The N-S pair (NSi–SSi) in Si-I (charge 0, spin 1/2, about C3v symmetry, nucleus: Si with 4 Si at 2.36 to 2.37 Å, 5.92 Å from the atom with the most spin, mean of 6 alike) was studied in r²SCAN on HSE06 geometries (remark: the cell is far too small for this state; sensitive to the k-mesh), where its net spin on the atom (in its Voronoi cell) equals 0.008 electrons.

The Se-vacancy pair (SeP–VP) in zinc-blende InP (F-43m, #216) (charge +1, spin 1/2, about C1 symmetry, nucleus: P with 4 In at 2.54 to 2.57 Å, 6.46 Å from the atom with the most spin) was studied in r²SCAN on HSE06 geometries (remark: this charge is never the stable one), where its net spin on the atom (in its Voronoi cell) equals 0.064 electrons.

Within DD-PBE0 on HSE06 geometries, Nb substituting for Si (NbSi) in beta-Si3N4 (charge -1, spin 1, about Cs symmetry, nucleus: Nb with 5 N at 1.96 to 2.60 Å, part of the defect and with the most spin) is found to have a net spin on the atom (in its Voronoi cell) of 1.380 electrons.

Within r²SCAN on HSE06 geometries, the Ti-O pair (Ti_{Hf}–O_{i}) in ferroelectric orthorhombic HfO2 (charge +1, spin 1/2, about C1 symmetry, nucleus: O with 1 O at 1.31 Å, 1 Ti at 2.16 Å and 1 Hf at 2.22 Å, part of the defect and with the most spin) (remark: this charge is never the stable one; the electron may be partly the host's own) is found to have a net spin on the atom (in its Voronoi cell) of 0.459 electrons.

Within r²SCAN on HSE06 geometries, Ti on Si's site next to interstitial C in 4H-SiC (P63mc) (4H polytype, charge +1, spin 1/2, on the quasi-cubic site of Si, about Cs symmetry, nucleus: Si with 4 C at 1.84 to 1.89 Å, 3.26 Å from the atom with the most spin, mean of 2 alike) (remark: this charge is never the stable one) is found to have a net spin on the atom (in its Voronoi cell) of 0.003 electrons.

The Si-H pair (Si_{Hf}–H_{i}) in HfZrO4 (Pc, #7) (polar orthorhombic phase, Hf and Zr in alternate (001) planes, charge 0, spin 1/2, about C1 symmetry, nucleus: Hf with 7 O at 2.09 to 2.28 Å, 3.17 Å from the atom with the most spin) was studied in HSE (remark: this charge is never the stable one), where its net spin on the atom (in its Voronoi cell) equals 0.003 electrons and its net d spin on the atom (in its PAW sphere) equals 0.003 electrons.

Within PBEsol on HSE06 geometries, a substitutional Au impurity (AuGe) in α-Ge (at the measured lattice, charge 0, spin 1/2, about Cs symmetry, nucleus: Ge with 4 Ge at 2.44 to 2.45 Å, 4.0 Å from the atom with the most spin, mean of 2 alike) (remark: sensitive to the k-mesh) is found to have a net spin on the atom (in its Voronoi cell) of 0.014 electrons.

Within PBEsol on HSE06 geometries, the Ga-vacancy pair (GaTi–VO) in rutile TiO2 (charge 0, spin 1/2, about C1 symmetry, nucleus: Ti with 6 O at 1.86 to 2.03 Å, 2.83 Å from the atom with the most spin) (remark: the defect's images may have set the spin's place) is found to have a net spin on the atom (in its Voronoi cell) of 0.119 electrons.